- hexagonal CaLa2Ag6 (P6/mmm, #191), Va_{Ag}^0, 27-atom supercell: optB88-vdW DOS within ~0.4 eV of E_F 0.694 states/eV per atom
- Sc2CuGa2 (C2/m), neutral Cu vacancy, 30-atom cell: r2SCAN DOS within ~0.4 eV of E_F 0.634 states/eV per atom
- tetragonal Ta2MoPd (P4/mmm, #123), Fe_{Mo}, 1 out of 8: PBEsol DOS within ~0.4 eV of E_F 0.841 states/eV per atom, spin polarization near E_F 3.93 %, net spin magnetization integrated over the cell 1.314 Bohr magnetons, highest spin moment of any atom 1.508 Bohr magnetons
- tetragonal Nb3Au2 (I4/mmm, #139), Ir_{Au}, 25% Ir substitution: SCAN DOS within ~0.4 eV of E_F 0.709 states/eV per atom
- Rh3PtAl4 (P4/mmm), neutral Rh-on-Al antisite (next to 8 Rh), 32-atom cell: r2SCAN DOS within ~0.4 eV of E_F 0.409 states/eV per atom
- Ag5Cu4 (P-3m1), neutral N interstitial, 36-atom cell: TM DOS within ~0.4 eV of E_F 0.287 states/eV per atom
- orthorhombic CoNi2Cu3Al6 (Cmmm, #65): HSE06 DOS within ~0.4 eV of E_F 0.191 states/eV per atom, spin polarization near E_F -10.79 %, highest spin moment of any atom 1.352 Bohr magnetons
- orthorhombic Y2Ir3PtSi4 (C222, #21), As_{Si} (site 3 of 3), 1 out of 12: HSE06 DOS within ~0.4 eV of E_F 0.319 states/eV per atom
- orthorhombic Ba2CuO3 (Immm, #71), Bi_{Cu}, 20% Bi substitution: HSE06 (remark: doubtful: the cells may differ in a second way, such as a distortion that only some of them made, so their differences needn't come from the stated change) DOS within ~0.4 eV of E_F 0.121 states/eV per atom
- TiNbMo2Al12 (I4/mmm), neutral N interstitial, 32-atom cell: revTPSS DOS within ~0.4 eV of E_F 0.327 states/eV per atom
- InAu3Sn (Pmmn): PBEsol DOS within ~0.4 eV of E_F 0.375 states/eV per atom
- CaC6 (R-3m), La substituting for Ca, 1 in 8: HSE06 DOS within ~0.4 eV of E_F 0.174 states/eV per atom